Simulation summary

Crystal  System  Functional  Remark  lg θ_eq for molecular adsorption at 250 °C, with no reactions considered
methylated amorphous SiO2 with 2.8 Si-CH3/nm² and 1.4 OH/nm² (model of SiOCH)  bis(ethylcyclopentadienyl)ruthenium adsorbed on a full inhibitor layer of (tert-butyl)(dimethylamino)dimethylsilane (bound by SiMe2(tBu)(NMe2) + H* → SiC6H15* + C2H7N; 0.7 per nm²), 10 Pa gas pressure, 1.45 nm² cell  transition-state theory on optB88-vdW//r²SCAN+rVV10  not checked against measurements; one patch of a glass that a learned potential made; the slab may have a lower form; with estimated vibrations  -4.7